A neutral rubidium vacancy defect in RbTl2Bi (I4/mmm) (biaxially strained by -0.8% in the (001) plane, cell of 32 atoms) was studied in GGA-PBEsol, where its electronic density of states near the Fermi level (within about 0.4 eV) equals 0.265 states/eV per atom.

TaV3P4 (Cm) was studied in GGA-PBEsol, where its electronic density of states near the Fermi level (within about 0.4 eV) equals 0.354 states/eV per atom.

V2WC3 (P-62c) was studied in r²SCAN, where its electronic density of states near the Fermi level (within about 0.4 eV) equals 0.735 states/eV per atom.

Within r²SCAN, oxygen on the nitrogen site (site 1 of 3) in ordered Hf0.6Ti0.4N (C2/m) (1 of 15 replaced) is found to have an electronic density of states near the Fermi level (within about 0.4 eV) of 0.391 states/eV per atom.

KFe2S3 (Cmcm) was studied in r2SCAN+rVV10 (remark: doubtful), where its electronic density of states near the Fermi level (within about 0.4 eV) equals 0.560 states/eV per atom.

Pd3PtGe4 (Pm) was studied in GGA-PBEsol, where its electronic density of states near the Fermi level (within about 0.4 eV) equals 0.270 states/eV per atom and its mixing energy relative to PtGe and PdGe in the Pnma structure equals -6.701 meV atom⁻¹.

Hafnium on the lanthanum site (site 1 of 2) in alpha-La3Al11 (doped with 16.7% hafnium) was studied in PBEsol+SOC, where its electronic density of states near the Fermi level (within about 0.4 eV) equals 0.412 states/eV per atom.

Silicon on the aluminum site (5-fold site) in BaAl4 (I4/mmm) (doped at 1 in 20, biaxially strained by +1.5% in the (001) plane) was studied in LDA, where its electronic density of states near the Fermi level (within about 0.4 eV) equals 0.316 states/eV per atom.

Tin on the aluminum site (5-fold site) in LaAgAl3 (I4mm) (1 of 27 replaced) was studied in r2SCAN+D3(BJ), where its electronic density of states near the Fermi level (within about 0.4 eV) equals 0.271 states/eV per atom.

Within GGA-PBE, CoRu3Si8 (Pm-3m) is found to have an electronic density of states near the Fermi level (within about 0.4 eV) of 0.508 states/eV per atom.

TiCrCo4 (F-43m) was studied in GGA-PBE, where its electronic density of states near the Fermi level (within about 0.4 eV) equals 1.489 states/eV per atom, its spin polarisation in the vicinity of the Fermi level equals -10.36 % and its largest atomic spin magnetic moment equals 2.604 Bohr magnetons.

Within SCAN, cesium on a lattice site in face-centered cubic actinium (doped with 6.25% cesium) is found to have an electronic density of states near the Fermi level (within about 0.4 eV) of 1.493 states/eV per atom.

Ge3C (R3m) was studied in LDA, where its electronic density of states near the Fermi level (within about 0.4 eV) equals 0.156 states/eV per atom.

Within r²SCAN, VAl (P4/mmm) is found to have an electronic density of states near the Fermi level (within about 0.4 eV) of 0.673 states/eV per atom.

Within SCAN, Ta2NbCN2 (P3m1) is found to have an electronic density of states near the Fermi level (within about 0.4 eV) of 0.373 states/eV per atom.

ZrNb3C4 (R-3m) was studied in revTPSS, where its electronic density of states near the Fermi level (within about 0.4 eV) equals 0.329 states/eV per atom.

Within GGA-PBE, a neutral C interstitial in Zr3O (P6322) (24-atom cell) is found to have an electronic density of states near the Fermi level (within about 0.4 eV) of 0.690 states/eV per atom.

A neutral yttrium-on-scandium antisite in YScIn2N4 (P4/mmm) (32-atom supercell) was studied in LDA, where its electronic density of states near the Fermi level (within about 0.4 eV) equals 0.027 states/eV per atom.

Within r²SCAN, a neutral Zr-on-Ti antisite (site 1 of 2) in ZrTi3Mo4Si8 (C2) (32-atom cell) is found to have an electronic density of states near the Fermi level (within about 0.4 eV) of 0.551 states/eV per atom.

Within GGA-PBE, Pd substituting for Au in YAu4Ag (F-43m) (1 in 16) is found to have an electronic density of states near the Fermi level (within about 0.4 eV) of 0.446 states/eV per atom.

Within GGA-PBEsol, a neutral manganese vacancy defect in Na2MnCoAs2 (P-4m2) (24-atom supercell) (remark: doubtful) is found to have an electronic density of states near the Fermi level (within about 0.4 eV) of 0.526 states/eV per atom, a spin polarisation in the vicinity of the Fermi level of 5.33 %, a net spin magnetisation per cell of 2.277 Bohr magnetons and a largest atomic spin magnetic moment of 2.334 Bohr magnetons.

Within vdW-DF-C09, neutral hydrogen at an interstitial site in TaMoN2 (P3m1) (32-atom supercell) is found to have an electronic density of states near the Fermi level (within about 0.4 eV) of 0.308 states/eV per atom.

Within r²SCAN, tantalum on the thorium site in ThCr2Si2 (I4/mmm) (1 of 5 replaced) is found to have an electronic density of states near the Fermi level (within about 0.4 eV) of 0.554 states/eV per atom, a net spin magnetisation per cell of 0.000 Bohr magnetons and a largest atomic spin magnetic moment of 2.689 Bohr magnetons.

Within LDA, hafnium on the niobium site in ordered Ta0.6Nb0.4C (R-3m) (doped with 16.7% hafnium) is found to have an electronic density of states near the Fermi level (within about 0.4 eV) of 0.329 states/eV per atom.

Within PBE+D3(BJ), antimony on the selenium site (site 2 of 4) in NbSeTe (P3m1) (doped with 8.33% antimony) is found to have an electronic density of states near the Fermi level (within about 0.4 eV) of 0.766 states/eV per atom.

Nd3InN (Pm-3m) was studied in r2SCAN+rVV10, where its electronic density of states near the Fermi level (within about 0.4 eV) equals 2.459 states/eV per atom, its spin polarisation in the vicinity of the Fermi level equals 73.87 % and its largest atomic spin magnetic moment equals 3.062 Bohr magnetons.

Carbon on the nitrogen site in ordered Ti3Al0.25In0.75N (Im-3m) (doped with 25% carbon) was studied in GGA-PBE, where its electronic density of states near the Fermi level (within about 0.4 eV) equals 0.954 states/eV per atom.

A neutral Ga-on-Mn antisite in MnGa4 (Im-3m) (30-atom cell) was studied in SCAN, where its electronic density of states near the Fermi level (within about 0.4 eV) equals 0.371 states/eV per atom, its spin polarisation in the vicinity of the Fermi level equals 6.27 %, its net spin magnetisation per cell equals 1.921 Bohr magnetons and its largest atomic spin magnetic moment equals 1.851 Bohr magnetons.

Ta2V2CN3 (Fmm2) was studied in GGA-PBE (remark: doubtful), where its electronic density of states near the Fermi level (within about 0.4 eV) equals 0.418 states/eV per atom.

Within PBE+D3(BJ), a neutral selenium-on-sulfur antisite in ZrSSe (P-6m2) (24-atom supercell) is found to have an electronic density of states near the Fermi level (within about 0.4 eV) of 0.255 states/eV per atom.

CoCuGaAs (Pmn21) was studied in GGA-PBEsol, where its electronic density of states near the Fermi level (within about 0.4 eV) equals 0.451 states/eV per atom.

Neutral oxygen at an interstitial site in SnPt2Se6 (P-3m1) (36-atom supercell) was studied in LDA, where its electronic density of states near the Fermi level (within about 0.4 eV) equals 0.155 states/eV per atom.